Computed values

## GeSe in #194, at 1 gigapascals
HSE06 results
density of states within about 0.2 eV of the Fermi level: 0.113 states/eV per atom